Calculated properties

Compound; Space group; Method; Remark; Result
La4AuIn; P2_1/m; r²SCAN; -; "⟨q_Bader⟩(La) 0.93 e; ⟨q_Bader⟩(Au) -1.97 e; ⟨q_Bader⟩(In) -1.75 e"
NiP2Se6; C2; r²SCAN; -; r²SCAN bandgap excluding SOC 0.29 eV
Sc2Pt3Si5; Cmc2_1; r²SCAN; -; "D(EF) with spin-orbit interaction 0.17 per eV per atom; SOC-corrected cohesive energy 5.53 eV/atom"
C14H14CdN4S2; P2_1/c; r²SCAN+rVV10; -; "conduction-band effective mass along b 3.8 mₑ; conduction-band effective mass at 9° from [101] 7.0 mₑ; conduction-band effective mass at 18° from [10−1] 13 mₑ"
HfTiAl2; P4/mmm; r²SCAN; -; net magnetic moment μ 0.00 Bohr magnetons per atom
Y2Te3; R-3; r²SCAN+rVV10; -; "m* of holes parallel to the (001) plane 0.34 mₑ; hole effective mass along the c axis 1.1 mₑ"
CsNiOs2O8; P-1; r²SCAN+U; -; calculated band gap in the semiconducting spin channel 2.91 eV
SmTbO2Br2; P4mm; HSE06; 4f levels left out; calculated band gap Eg 5.54 eV